| compound | symmetry | system | functional | remark | result |
|---|---|---|---|---|---|
| B19 WIr | - | under biaxial strain of +1.5% in the (100) plane | r2SCAN | - | softest optical mode frequency at q = 0 (negative if unstable) 91.39 cm⁻¹ |
| SnSiS2Se2 | C2 | - | PBEsol | - | volume 26.4 Å³ per atom |
| B11 TiAu | P4/nmm | - | LDA | - | softest optical mode frequency at q = 0 (negative if unstable) 107.8 cm⁻¹ |
| ordered Sc0.5Al0.5N | P4/nmm | - | PBEsol | without LO-TO splitting | highest optical phonon frequency at Γ 772 cm⁻¹ |